crystal  space group  functional  bulk modulus [GPa]
HfMo2PtS8  C2/m  DFT-PBEsol  49
Pd7Te  Fm-3m  vdW-DF3-opt1  177
Co2Sn3  P-3m1  DFT-HSE06  125
ordered Al0.25Ga0.75As0.5Sb0.5  C2  DFT-PBEsol  60